Calculated properties

monoclinic gallium oxide, C_O–V_O, charge -1, spin 1/2, on the O site with 3 Ga at a mean 1.91 Å and the O site with 4 Ga at a mean 2.01 Å, about Cs symmetry, nucleus: Ga with 3 O at 1.86 to 1.89 Å, with the most spin; DFT-HSE06 (remark: this charge is never the stable one; the isotropic part lacks core polarization); gallium-69 contact hyperfine constant 3193 MHz; anisotropic part (A∥ − a_iso)/2 of the ⁶⁹Ga hyperfine interaction 86.4 MHz
wurtzite GaN in P63mc, B on Ga's site next to Fe on Ga's site, charge +1, spin 3, about C1 symmetry, nucleus: Ga with 4 N at 1.93 to 1.95 Å, 5.5 Å from the atom with the most spin; DD-PBE0 on HSE06 geometries (remark: a state with opposed spins is lower; not HSE06's ground state; the isotropic part lacks core polarization); gallium-69 contact hyperfine constant -15.7 MHz; anisotropic part (A∥ − a_iso)/2 of the ⁶⁹Ga hyperfine interaction -0.18 MHz
zinc-blende gallium arsenide in No. 216, O_As–Si_Ga, charge -1, spin 1/2, about Cs symmetry, nucleus: Ga with 3 As at 2.53 to 2.69 Å and 1 Ga at 2.84 Å, with the most spin, mean of 2 alike; DD-PBE0 on HSE06 geometries (remark: this charge is never the stable one; the isotropic part lacks core polarization); gallium-69 contact hyperfine constant 2343 MHz; anisotropic part (A∥ − a_iso)/2 of the ⁶⁹Ga hyperfine interaction 14.4 MHz
zinc-blende GaP in F-43m, Mg on Ga's site next to a vacancy of P, charge -1, spin 1/2, about Cs symmetry, nucleus: Ga with 4 P at 2.36 to 2.37 Å, 3.98 Å from the atom with the most spin; DD-PBE0 on HSE06 geometries (remark: the isotropic part lacks core polarization); gallium-69 contact hyperfine constant 84.3 MHz; anisotropic part (A∥ − a_iso)/2 of the ⁶⁹Ga hyperfine interaction 3.71 MHz
InGaZnO4 in P2/m, Co on Ga's site, Ga and Zn ordered in rows, charge -1, spin 3/2, about Cs symmetry, nucleus: Ga with 5 O at 1.85 to 2.20 Å, 3.31 Å from the atom with the most spin, mean of 2 alike; DD-PBE0 on HSE06 geometries (remark: the isotropic part lacks core polarization); gallium-69 contact hyperfine constant 7.54 MHz; anisotropic part (A∥ − a_iso)/2 of the ⁶⁹Ga hyperfine interaction 0.53 MHz
wurtzite AlN in P63mc, Ga on Al's site next to a vacancy of N, charge +2, spin 1/2, about Cs symmetry, nucleus: Ga with 3 N at 1.89 to 1.90 Å, part of the defect and with the most spin; r²SCAN on HSE06 geometries (remark: the isotropic part lacks core polarization; in a test radical the isotropic part was over 25% off the all-electron value); gallium-69 contact hyperfine constant 168 MHz; anisotropic part (A∥ − a_iso)/2 of the ⁶⁹Ga hyperfine interaction 41.3 MHz